First-principles data

Task: estimate the r²SCAN result for rhenium at the Σ3 (112)[1-10] symmetric tilt grain boundary in fcc copper (one solute atom per 0.63 nm²) (remark: only its sign was checked against measurements).
Answer: change in Griffith work of interfacial separation per solute atom (Rice-Wang, negative if embrittling), solute kept at the site where cleavage finds it 0.73 eV and change in ideal work of separation per area, solute remaining where cleavage leaves it 0.19 J m⁻²

Q: What does rev-vdW-DF2 give for Si2H6 adsorbed on silicon-terminated PtSi(011) (lattice axes b < a < c) with a precoverage of 5.1 F per nm² (1.58 nm² cell) (remark: it may split as it lands)?
A: The Bader charge on the adsorbate (net) is 0.16 e, the change in work function due to adsorption is -0.45 eV and the ω_max of the adsorbate (harmonic) is 2191 cm-1.

Task: estimate the r2SCAN on HSE06 geometries result for cobalt on the boron site (Co_B) in c-BN (charge +1, spin 1/2, about Cs symmetry, nucleus: N with 3 B at 1.52 to 1.57 Å and 1 Co at 1.74 Å, 1.74 Å from the atom with the most spin) (remark: in a test radical the isotropic part was over 25% off the all-electron value).
Answer: a_iso(¹⁴N) 10.4 MHz and axial part b of the ¹⁴N hyperfine interaction (A∥ = a_iso + 2b) 7.58 MHz

Task: estimate the rev-vdW-DF2 result for an ordered monolayer of the thiol C8H18S (R-SH → RS* + ½ H2, R = octyl) on clean Al(111) single-crystal surface (remark: this kind of calculation missed its lab check).
Answer: surface density that minimises the energy per adsorbed molecule (3.63, 4.15 and 4.84 compared) 3.63 molecules/nm²

Task: estimate the RPBE//r2SCAN+rVV10 result for the reaction Si(SiH3)4(g) → Si(SiH3)3* + SiH3* (dissociative adsorption) at two bonded surface atoms (bare Ge and bare Ge) on otherwise hydrogen-covered germanium (110) surface (1.36 nm² cell) (remark: not checked against measurements).
Answer: adsorption energy prior to reaction, negative for binding 0.44 eV and reaction energy from separated reactants to product 0.01 eV

Task: estimate the r2SCAN with half a core hole result for an O atom (neighbours Ga at 1.92 Å (which has 5 O), In at 2.11 Å (5 O), In at 2.23 Å (6 O), In at 2.40 Å (4 O); 2.73 Å from the defect) at an O vacancy (charge 0; the missing O was bonded to 2 In and 1 Ga; nearest metals Ga at 1.6 Å, In at 2.0 Å, In at 2.3 Å, In at 3.6 Å and In at 3.7 Å) in amorphous In-Ga oxide (In:Ga = 1:1) (1 eV broadening, energy scale calibrated to ZnO's measured peak) (remark: such values missed their lab check; a learned potential made the glass).
Answer: O K-edge XANES onset energy at σ = 0.25 Mb 531.37 eV, O K-edge XAS centroid (528–548 eV) 538.44 eV, O K-edge NEXAFS peak position (1st of 3) 533.4 eV, photon energy of O K-edge absorption peak 2 of 3 535.1 eV and E_peak (O K-edge absorption, peak 3 of 3) 540.1 eV

Task: estimate the harmonic transition-state theory on r2SCAN+rVV10//rev-vdW-DF2 result for Al(CH3)3* → Al(CH3)2* + CH3* on hfac-precovered (2.2 nm⁻²) Al-terminated θ-CuAl2(001) (1.83 nm² cell, hfac: hexafluoroacetylacetonate) (remark: the same calculation in rev-vdW-DF2 missed its lab check on clean surfaces' barriers; the layer rearranges into a lower form than its reference; the surface itself rearranges; the layer has a lower arrangement that the search missed; counts from the reactant's rearranged layer; the search may have missed a lower arrangement of the layer).
Answer: log10 of the site-normalized backward rate constant in s⁻¹ at unit coverages, 300 °C 2.9

Task: estimate the r²SCAN result for an O atom (bonded to 1 Ga and 3 Zn at 1.85 to 2.13 Å) in amorphous gallium zinc oxide with an atomic Ga:Zn ratio of 1:2 (defect-free, quenched sample 5) (remark: such values missed their lab check; a learned potential made the glass; the sign means little, as η is near 1).
Answer: C_Q(¹⁷O) 2.74 MHz and quadrupolar asymmetry parameter ηQ 0.97

Q: What does r2SCAN+rVV10 give for one N atom on free-standing graphene with a divacancy whose 4 rim atoms are replaced by O (at the transition state for passing through) (remark: bonds of the sheet break open)?
A: The out-of-plane distance from the sheet's midplane is 1.21 Å, the QTAIM charge of N is -0.83 e, the atomic magnetic moment of N, integrated over the PAW sphere is 0.04 μ_B, the nearest-neighbor distance from guest N to sheet C is 1.26 Å, the maximum displacement magnitude u_max among sheet atoms is 2.07 Å and the deformation energy E_def of the sheet is 3.72 eV.

Task: estimate the harmonic transition-state theory on optB88-vdW//rev-vdW-DF2 result for the elementary step CHNC* → CH* + CN* on RuAl(110) with mixed Al/Ru termination (remark: the same calculation in rev-vdW-DF2 missed its lab check on barriers).
Answer: decadic logarithm of the forward rate coefficient in s⁻¹ at 200 °C 9.0, decadic logarithm of the forward rate coefficient in s⁻¹ at 300 °C 9.7, decadic logarithm of the forward rate coefficient in s⁻¹ at 400 °C 10.2 and log10 of the site-normalized backward rate constant in s⁻¹ at unit coverages, 300 °C 0.9

Q: What does r2SCAN+rVV10//rev-vdW-DF2 give for the reaction Co(acac)3* → Co(acac)2* + acac* on Si-terminated CoSi2(111) precovered with 16.1 Si per nm² (1.49 nm² cell, acac: acetylacetonate) (remark: the same calculation in rev-vdW-DF2 missed its lab check on clean surfaces' barriers; the barrier may be far too high, as the path may not begin at the reactant's lowest pose; DFT didn't follow the whole path; it binds differently on the clean surface; the clean surface's value is doubtful)?
A: The change in apparent activation energy relative to the clean surface, both measured from the gas phase is 0.22 eV.

Task: estimate the rev-vdW-DF2 result for the reaction SiH2I2* → SiH2I* + I* on Si-terminated tetragonal WSi2(112) precovered with 14.5 Si per nm² (1.24 nm² cell) (remark: this method missed its lab check on clean surfaces' barriers; an adsorbed state may be short-lived; the barrier may be far too high, as the path may not begin at the reactant's lowest pose; the search may have missed a lower arrangement of the layer).
Answer: reverse Ea relative to isolated adsorbed products 1.63 eV

Q: What does PBE0-D3(BJ)//ωB97X-D3(BJ) give for the pre-reactive complex for gas-phase ligand exchange between MoI4 and SiH3N(CH3)2 to give Mo(N(CH3)2)I3 and SiH3I (triplet) (remark: not checked against measurements)?
A: The ΔH_298 with respect to the isolated reactants is -54.4 kJ/mol.

Q: What does transition-state theory on r2SCAN+rVV10 give for the reaction Ge-O + HCl → Ge-Cl + H-O of one molecule with one Ge-O bond in amorphous GeO2 (at one 1.75 Å bond picked for a low transition state, with the attacked Ge bonded to 4 O, and the leaving O to 2 Ge at an angle of 128° to the bond) (remark: not checked against measurements; a learned potential made the glass; other bonds change too; the highest of 2 saddles; rough, as the saddle's unstable mode wasn't resolved; a higher saddle may lie on the way; no tunnelling or back reaction)?
A: The log10 of the pre-exponential factor in s⁻¹ at 25 °C, including the zero-point contribution is 10.0, the decadic logarithm of the rate coefficient in s⁻¹ for a molecule in the site neighbouring the bond at 400 °C is 7.4, the lg r at 400 °C (reaction frequency r per bond in s⁻¹, gas uptake equilibrated at 1 bar) is 4.4, the log10 of the pre-exponential factor in s⁻¹ at 400 °C, including the zero-point contribution is 10.6, the decadic logarithm of the rate coefficient in s⁻¹ for a molecule in the site neighbouring the bond at 900 °C is 9.0 and the lg r at 900 °C (reaction frequency r per bond in s⁻¹, gas uptake equilibrated at 1 bar) is 4.7.

Task: estimate the B2GP-PLYP-D3(BJ)//ωB97X-D3(BJ) result for the gas-phase dissociative electron attachment e⁻ + YCl3(PMe3) → YCl2(PMe3) + Cl⁻ (remark: not checked against measurements).
Answer: thermochemical threshold at 0 K 2.31 eV

Task: estimate the r2SCAN+rVV10 result for the band of the Ga-O stretch of OH bonded to Ga and Ti (one mode per cell) at the reacting site after the step O-H* + TiCl4 → O-TiCl3* + HCl on amorphous InGaZnO4 surface with 6.9 OH groups per nm² (1.2 nm² cell) (remark: one small patch, and a learned potential made the glass; the product may have lower forms).
Answer: average bond length for the stretching mode 1.945 Å, Cartesian force constant of the bonded pair projected onto the bond axis 7.4 eV/Å² and contribution of the assigned motion to the band 70 %

Task: estimate the r²SCAN result for interstitial Cu at the Frank partial of vacancy type in Si in #227 (Burgers vector 1/3⟨111⟩, line along ⟨110⟩, fault plane (111), core structure: 5/7 ring, with every atom fourfold, one defect per 15.4 Å of line) (remark: not checked against measurements).
Answer: ε(+1/0) − E_VBM,bulk at the core 0.35 eV and Fermi level above the bulk VBM at which the defect in the bulk changes between charge states +1 and 0 0.66 eV

Task: estimate the r²SCAN result for an O atom (bonded to 3 Ga at 1.81 to 2.11 Å) in amorphous In-Ga oxide (In:Ga = 1:5) (defect-free, quenched sample 6) (remark: such values missed their lab check; a learned potential made the glass).
Answer: C_Q(¹⁷O) 4.44 MHz and quadrupolar asymmetry parameter ηQ 0.74

Q: What does LAK on r2SCAN geometries give for BAs (F-43m) with Zn on 6.25% of the B sites (2.3×10²¹ cm⁻³) (periodic array of neutral dopants, at the undoped r2SCAN lattice, no spin-orbit coupling) (remark: the same calculation in HSE06 missed its lab check)?
A: The theoretical hole-induced band gap change in the pristine host (jellium model, equal carrier density) is 0.036 eV, the hole optical effective mass (undoped host, same hole concentration, jellium background) is 0.389 m0 and the unscreened intraband plasma energy ħω_p of the undoped host cell charged with an equal number of holes in jellium is 2.84 eV.

Q: What does r2SCAN+rVV10 give for the 180° polarization domain wall on the (010) plane of orthorhombic HfO2 (space group No. 29, Pca2_1) (with the tetragonal pattern kept and the polar layers shifted by half a cell, strained across the polar axis by +1.5% along a and 0% along b) (remark: not checked against measurements)?
A: The theoretical VBM–CBM gap (of a single domain, on the supercell's k-mesh) is 4.98 eV, the theoretical VBM–CBM gap (with the walls, on the supercell's k-mesh) is 4.94 eV, the ΔEv (relative to single domain) is 0.05 eV and the conduction band edge relative to a single domain's is 0.01 eV.

Task: estimate the HSE06 result for a defect pair of yttrium on the zirconium site and tungsten on the hafnium site (Y_Zr–W_Hf) in HfZrO4 in #7 (polar orthorhombic phase, Hf and Zr in alternate (001) planes, charge -1, spin 1, about C1 symmetry, nucleus: Hf with 7 O at 2.03 to 2.26 Å, 3.48 Å from the atom with the most spin) (remark: hardly checked against measurements for such a metal; the isotropic part lacks core polarization).
Answer: ¹⁷⁷Hf isotropic hyperfine parameter a_iso 5.71 MHz and dipolar ¹⁷⁷Hf hyperfine coupling constant T (A∥ = a_iso + 2T) 0.27 MHz

Task: estimate the r2SCAN+rVV10 result for Br-covered Ru(10-10) at a coverage of 17.4 Br atoms/nm², starting from the clean surface (0.92 nm² cell) (remark: a lower structure may exist; a rebuilt layer, which a real surface needn't reach; from a provisional projection; its electronic state is in doubt; r2SCAN+rVV10's magnetism here may be an artefact).
Answer: mean ICOHP of the intact Ru–Ru back bonds before modification, for surface Ru bonded to 1 Br of the added atoms -1.54 eV and avg. ICOHP (Ru–Ru back bonds, intact), after modification, surface Ru bound to 1 added Br -1.58 eV

Task: estimate the rev-vdW-DF2 result for the reaction TiCpCl3* → Ti(cyclo[CCHCHCHCH])Cl3* + H* on Al-terminated Al3Ti(110) precovered with 7.1 CH3 per nm² (1.4 nm² cell) (remark: the layer has a lower arrangement that the search missed; the search may have missed a lower arrangement of the layer; the layer is metastable).
Answer: dTS(C-H), breaking bond 1.37 Å, magnitude of the imaginary frequency at the transition state in the rigid-slab approximation 973 cm-1 and change in forward activation energy on including zero-point energy -0.22 eV

Task: estimate the LAK on r2SCAN geometries result for an O atom (bonded to 4 Zn; 3.38 Å from the defect) at interstitial H (charge +1; as a hydroxyl; nearest metals Zn at 2.4 Å, Zn at 2.4 Å, Zn at 2.5 Å, Zn at 2.6 Å and Zn at 2.8 Å) in amorphous Ga-Zn oxide (Ga:Zn = 1:5) (remark: such values missed their lab check; a learned potential made the glass; includes a lasting rearrangement of the glass; the sign means little, as η is near 1).
Answer: C_Q(¹⁷O) -1.03 MHz